Calculated properties

LAK on r2SCAN geometries gives an O atom (bonded to 1 In, 1 Ga and 1 Zn; to 2 In, 1 Ga and 1 Zn without the defect; 2.66 Å from the defect) at an O vacancy (charge 0; the missing O was bonded to 1 In, 1 Ga and 2 Zn; nearest metals Zn at 1.4 Å, Zn at 1.7 Å, In at 2.3 Å, Ga at 2.7 Å and Ga at 3.1 Å) in InGaZnO<sub>4</sub> (amorphous, quench rate = 3 K/ps) (remark: such values missed their lab check; a learned potential made the glass; includes a lasting rearrangement of the glass; the sign means little, as η is near 1) a ¹⁷O NMR quadrupolar coupling parameter C_Q of -4.41 MHz.